Si_Al point defect close to the interface of amorphous Al2O3 on amorphous SiO2, interface 2, depth 0.1 Å into a-Al2O3, 4 oxygen neighbors
functional: HSE
remark: one site in one model; includes a wider rearrangement of the stack; not converged with the cell's size; this method missed its lab check
defect effective U parameter centered on charge state 0: -2.25 eV